DFT results

Within r2SCAN, a neutral H interstitial in ScAl2 (Cmmm) (72-atom cell) is found to have a largest host-atom relaxation distance of 0.243 Å.
Within r2SCAN, a neutral sulfur vacancy (V_S) (site 1 of 3) in Ag2SbBS4 (No. 31) (32-site supercell) is found to have a largest host-atom relaxation distance of 1.075 Å.
A neutral silicon self-interstitial (Si_i) in Ba5Ga5Si (No. 187) (33-site supercell) was studied in r2SCAN, where its largest host-atom relaxation distance equals 1.080 Å.
A neutral silicon self-interstitial (Si_i) in SiTe2 (silicon ditelluride) (No. 15) (36-site supercell) was studied in rVV10, where its largest host-atom relaxation distance equals 0.441 Å.